DFT results

α-alumina in R3̄c, Ca(Al)-V(O) associate, charge 0, spin 1/2, about C1 symmetry, nucleus: Al with 5 O at 1.76 to 1.98 Å, 3.79 Å from the atom with the most spin; DD-PBE0 on HSE06 geometries (remark: the isotropic part lacks core polarization); ²⁷Al Fermi contact coupling A_iso 28.2 MHz; ²⁷Al anisotropic hyperfine constant b (A∥ = a + 2b) 4.97 MHz
2H-aluminum nitride, O(N)-Zr(Al) associate, charge 0, spin 1, about Cs symmetry, nucleus: Al with 4 N at 1.85 to 1.90 Å, 3.33 Å from the atom with the most spin; hybrid DFT (HSE06) (remark: the ground state is unsure; the isotropic part lacks core polarization); ²⁷Al Fermi contact coupling A_iso 4.95 MHz; ²⁷Al anisotropic hyperfine constant b (A∥ = a + 2b) 0.35 MHz